DFT results

According to PBEsol on HSE06 geometries, a pair made of Zr-site Ta and a native O interstitial in monoclinic zirconium(IV) oxide (P2_1/c) (charge 0, spin 1/2, about C1 symmetry) (remark: this charge is never the stable one) has an integrated spin density summed over all O sites of 1.03 electrons, an integrated spin density summed over all Ta sites of 0.00 electrons and an integrated spin density summed over all Zr sites of -0.03 electrons.
At the HSE06 level, Ti-site Pt in rutile (titanium(IV) oxide) (charge -1, spin 1/2, about D2h symmetry) shows an integrated spin density summed over all O sites of 0.11 electrons, an integrated spin density summed over all Pt sites of 0.46 electrons and an integrated spin density summed over all Ti sites of 0.43 electrons.